DFT results

[r2SCAN meta-GGA] Zr4TaC5 in I4/m: formation energy = -0.97 eV/atom